{"compound": "InP", "system": "complex formed by cadmium incorporated on the indium sublattice and a missing phosphorus atom, energetically preferred configuration in each charge state", "method": "HSE", "ΔE_f (q = 0) at a hydrostatic volume change ΔV/V_0 = -1.5% [meV]": -76, "ΔE_f (q = 0) at a hydrostatic volume change ΔV/V_0 = +1.5% [meV]": 54, "formation energy relative to the unstrained crystal at -2% biaxial strain in the (001) plane, most stable orientation, defect charge 0 [meV]": -203, "formation energy relative to the unstrained crystal at +2% biaxial strain in the (001) plane, most stable orientation, defect charge 0 [meV]": 3, "formation enthalpy change of the defect in charge state 0 with uniaxial loading along [110] to -1% strain, preferred orientation [meV]": -81, "formation enthalpy change of the defect in charge state 0 with uniaxial loading along [110] to +1% strain, preferred orientation [meV]": -2}
{"compound": "tetragonal ZrSiO₄", "space_group": "I4₁/amd", "system": "complex formed by lanthanum incorporated on the zirconium sublattice and a missing oxygen atom, energetically preferred configuration in each charge state", "method": "HSE", "remark": "not checked against measurements", "hydrostatic strain-induced shift in formation energy for charge state q = +1 at ΔV/V = -1.5%, with E_F at the valence band maximum [meV]": 284, "hydrostatic strain-induced shift in formation energy for charge state q = +1 at ΔV/V = +1.5%, with E_F at the valence band maximum [meV]": -297, "E_form(ε_biax = -2%) − E_form(ε_biax = 0), (001) plane, q = +1, E_F = E_V [meV]": 328, "E_form(ε_biax = +2%) − E_form(ε_biax = 0), (001) plane, q = +1, E_F = E_V [meV]": -362, "strain-induced shift in formation energy for the lowest-energy defect orientation, uniaxial stress along [100], -1% strain, q = +1, E_F = E_VBM [meV]": 71, "strain-induced shift in formation energy for the lowest-energy defect orientation, uniaxial stress along [100], +1% strain, q = +1, E_F = E_VBM [meV]": -113}